Computed values

compound, symmetry, system, functional, result, experiment
Al2Co, Cmcm, lattice parameters set to TiAl2 values, GGA-PBEsol, theoretical band gap 0.00 eV, -
Na2Ba2H3F3, P-4m2, at 12 GPa, HSE06@PBE, theoretical E_g^dir 4.961 eV, -
Sn4ZnS5, I4/mmm, -, GGA-PBEsol, mass per unit volume 5.051 g/cm3; mean nearest-neighbour distance 2.527 angstrom; unit-cell parameter a 4.025 angstrom; c 28.43 angstrom; average distance from the Zn site to its 6 nearest neighbors 2.669 angstrom, -
Na2BiSbO4, P1, -, LAK, effective mass of electrons 0.46 m_e, -
GeBi2Te4, -, "2D sheet, uniaxial Δa/a_0 = +2% at fixed transverse dimensions, with a the shortest lattice vector", PW91, valence band maximum below the vacuum level 5.23 eV, -
FeCdO2, P4/mmm, lattice parameters set to MgCdO2 values, GGA-PBEsol, longitudinal sound velocity v_l (polycrystalline) 5.500 km/s; transverse elastic wave velocity in the polycrystal 2.364 km/s; Debye temperature Θ_D from the average sound velocity 351.5 K, -
MoTiN2, P-3m1, -, GGA-PBEsol, mean atomic volume 9.7 Å^3/atom, -
cadmium sulphide (CdS), P63mc, -, HSE06@PBE, theoretical band gap 1.94 eV, CdS (phase not stated): band gap = 2.4 eV (bulk macrocrystals)